Computed values

crystal & space group & system & method & independent-particle refractive index in the long-wavelength limit & zero-frequency birefringence at the independent-particle level \\
\hline
Co15Sn(CO3)16 & R-3 & gap: HSE06, wavelength: 589, thickness: 500 & r²SCAN+U with independent particles and HSE06's gap, at long wavelengths & 1.83 & 0.221 \\
BaSn₃O₄ & P6̄2c & gap: G0W0, wavelength: 589, thickness: 500 & r²SCAN+rVV10 with independent particles and G0W0's gap, at long wavelengths & 2.27 & 0.065 \\
Sr₃(BO₃)P & P6₃/mmc & gap: HSE06, wavelength: 589, thickness: 500 & r²SCAN with independent particles and HSE06's gap, at long wavelengths & 2.10 & 0.073 \\
GaAlS₃ & Cc & gap: HSE06, wavelength: 589, thickness: 500 & r²SCAN with independent particles and HSE06's gap, at long wavelengths & 2.23 & 0.026 \\
Re₃Se₄Cl & P1̄ & gap: G0W0, wavelength: 589, thickness: 500 & r²SCAN+rVV10 with independent particles and G0W0's gap, at long wavelengths & 3.26 & 0.221 \\
ZrP2O7 & Pnnm & gap: HSE06, wavelength: 589, thickness: 500 & r²SCAN with independent particles and HSE06's gap, at long wavelengths & 1.59 & 0.022 \\
Ca(SeCN)₂ & C2/c & gap: HSE06, wavelength: 589, thickness: 500 & r²SCAN with independent particles and HSE06's gap, at long wavelengths & 2.03 & 0.515 \\
columbite MgNb₂O₆ & - & gap: HSE06, wavelength: 589, thickness: 500 & r²SCAN with independent particles and HSE06's gap, at long wavelengths & 2.13 & 0.102 \\
FeIn(BO₃)₂ & R3̄ & gap: HSE06, wavelength: 589, thickness: 500 & r²SCAN+U with independent particles and HSE06's gap, at long wavelengths & 1.90 & 0.088 \\
PbSi₂₃Se₄₈ & C2 & gap: HSE06, wavelength: 589, thickness: 500 & r²SCAN with independent particles and HSE06's gap, at long wavelengths & 2.38 & 0.293 \\
CdInAlO₄ & Cmcm & gap: HSE06, wavelength: 589, thickness: 500 & r²SCAN with independent particles and HSE06's gap, at long wavelengths & 1.89 & 0.053 \\
PtGeS & Pca21 & gap: HSE06, wavelength: 589, thickness: 500 & r²SCAN with independent particles and HSE06's gap, at long wavelengths & 3.84 & 0.029 \\
HfSnS₃ & Pnma & gap: HSE06, wavelength: 589, thickness: 500 & r²SCAN+rVV10 with independent particles and HSE06's gap, at long wavelengths & 2.87 & 0.079 \\